Computed values

formula, symmetry, functional, result
Mg₂Sr₂As₂Se, R-3m, hybrid DFT (HSE06), calculated band gap 2.09 eV
Al₃₄N₃₆H₆, Cm, DFT (r2SCAN), shear modulus 119 GPa; Young's modulus 296 GPa
GaSiAsS, R3m, HSE06+D3, calculated least direct gap 2.19 eV; calculated band gap with spin-orbit coupling 1.42 eV; density 3.99 g/cm³; energy above competing phases 86 meV/atom
vanadium dioxyfluoride, Cmcm, hybrid DFT (HSE06), calculated least direct gap 3.01 eV